Formula; Space group; System; experiment; Theory; Result
B₂K₂Se₇; C2/c; -; -; r²SCAN+rVV10; "rms vibrational amplitude of K in the a direction at 298 K 0.184 Å; b-axis RMS displacement of K at 298 K 0.166 Å; rms displacement of K along c at 298 K 0.165 Å; rms vibrational amplitude of B in the a direction at 298 K 0.131 Å; b-axis RMS displacement of B at 298 K 0.133 Å; rms displacement of B along c at 298 K 0.136 Å"
AsGa₄Sb₃; P4̄3m; electrons in the conduction band; -; HSE06 + spin-orbit coupling; "S (600 K, doping 1e+18 cm⁻³) -205 uV/K; S (600 K, doping 1e+19 cm⁻³) -158 uV/K; S (600 K, doping 1e+20 cm⁻³) -62 uV/K"
Bi₂MgNa₂Sr; Pmc2₁; at 300 K; -; r²SCAN+rVV10; "50% quantile of the κL-weighted phonon frequency distribution 26 1/cm; 90% quantile of the κL-weighted phonon frequency distribution 72 1/cm"
CuAu-ordered CuAlSe2; P-4m2; -; CuAlSe2 (chalcopyrite, I-42d): density 4.69 g/cm³ (298 K); r²SCAN+rVV10; "energy above the convex hull 100 meV per atom; cohesive energy Ec 3.96 eV per atom; density ρ 4.85 g cm⁻³"